perovskite CaTiO3 where K substitutes for 2 Ca and Ta substitutes for 2 Ti, per 8 formula units, one quasi-random cell, stress-free
functional: r²SCAN+rVV10
remark: not checked against measurements; the perovskite cell's tilts and polarity may come from its cation order
energy relative to 0.75 perovskite CaTiO3 + 0.25 perovskite KTaO3: 113.4 meV per formula unit